* clean GaP(110), reaction PH2C(CH3)3(g) → PHC(CH3)3* + H* (dissociative adsorption; PHC(CH3)3 goes to the Ga atom and H to the P atom) at two bonded surface atoms (bare Ga and bare P), 1.25 nm² cell: RPBE//r2SCAN+rVV10 (remark: not checked against measurements) energy of adsorption of the unreacted species (exothermic taken as negative) -0.30 eV, reaction energy ΔE_r with respect to the isolated reactants 0.00 eV
* α-cristobalite SiO2(101) with a single-silanol surface concentration of 4.9 × 10¹⁴ cm⁻², reaction O-AlMe(OiPr)* + NH2 → O-Al(OiPr)(CH2)* + NH3 (hydrogen abstraction by a radical; following O-H* + AlMe2(OiPr) → O-AlMe(OiPr)* + CH4; the grafted Al is bonded to one O and one OH of the surface), simulation cell of area 1.63 nm²: RPBE//r2SCAN+rVV10 (remark: not checked against measurements) energy of adsorption of the unreacted species (exothermic taken as negative) -0.39 eV
* hydroxylated HfO2(-111) (monoclinic) with 2.3 terminal OH, 2.3 bridging OH and 2.3 H2O per square nanometre, reaction O-H* + InMe3 → O-InMe2* + CH4 (first ligand exchange), surface supercell of 1.31 nm²: ωB97M-V//r2SCAN+rVV10 (remark: not checked against measurements; other bonds change too) precursor-state adsorption energy before reaction (negative = bound) -1.09 eV
* fluorinated anatase TiO2(001), with 4.7 terminal F per nm², etch step HCl(g) → Cl (on 1 Ti) + H (on 1 O), with the surface's Ti-F formed (HCl splitting its H-Cl bond, starting over Ti and O), 1.28 nm² cell: r2SCAN+rVV10 (remark: not checked against measurements) adsorption energy of the unreacted molecule (negative = exothermic) -0.27 eV, reaction energy referenced to the separated reactants -0.68 eV